At the DFT-HSE06 level, orthorhombic Cs2Rh2NiS4 (Cmme, #67) (biaxial ε∥ = -2.4%, (001) plane) shows a mean atomic volume of 25 Å^3/atom.
At the DFT-r2SCAN level, Ge3Si3C4 (Imm2) (+1.5% shear strain between [010] and [100]) shows a reflectance at 589 nm of 18.73 %, a n at 589 nm of 2.463, a k at 589 nm of 0.362, a n at 193 nm of 2.900 and a k at 193 nm of 2.648.
At the PET-OMat-S (machine-learned potential) level, tetragonal WAs (I41md, #109) (remark: without LO-TO splitting) shows a maximum zone-center phonon frequency (no LO-TO splitting) of 267 cm-1.
At the DFT-PBEsol level, Ca3Ni7SiGe (R-3m) (R-3m order with 0% unlike pairs) shows a ΔEf of -0.4 eV per atom.